{"compound": "Sr2Mg2ZnHg3Si4", "space_group": "P1", "system": "Cm order with 39% unlike pairs", "method": "PBEsol", "average DOS within approximately ±0.4 eV of the Fermi level [states/eV per atom]": 0.203}
{"compound": "GePtSiY", "space_group": "Cmcm", "method": "r2SCAN", "average DOS within approximately ±0.4 eV of the Fermi level [states/eV per atom]": 0.275, "energy relative to the ordered C2/m structure [meV/atom]": -50.93}